Computed values

According to r²SCAN + T-matrix and Boltzmann transport, a Cd dopant on a Ga site in wurtzite gallium nitride (No. 186) (charge -1, no free-carrier scattering, 1e20 defects/cm³, averaged over directions) (remark: this method missed its lab check on dopants that give free carriers; the defect's scattering is probably a little low) has a lattice thermal conductivity κ$_L$ at 200 K of 177 W/mK, a lattice thermal conductivity κ$_L$ at 400 K of 95.3 W/mK and a lattice thermal conductivity κ$_L$ at 600 K of 68.1 W/mK.

According to r²SCAN on r²SCAN+rVV10 geometries, the reaction B-N + H2 → B-H + H-N of one molecule with one B-N bond in amorphous Si$_{28}$B$_{24}$N$_{54}$C$_8$H$_{10}$ cell representing SiBCN with 8 at.% H (at one 1.44 Å bond picked for a low product, with the attacked B bonded to 2 N and 1 C, and the leaving N to 1 H and 2 B at angles of 104° and 114° to the bond) (remark: barely checked against measurements; the glass is a bond-switching model; this glass's gap and easiest reactions may be those of defects; probably about 0.2 eV too low, to judge by coupled cluster on molecules; a higher saddle may lie on the way) has a transition-state energy relative to the gas-phase molecule and pristine glass of 1.60 eV and an E$_{TS}$ − E(lowest state of the molecule beside the bond) of 1.43 eV.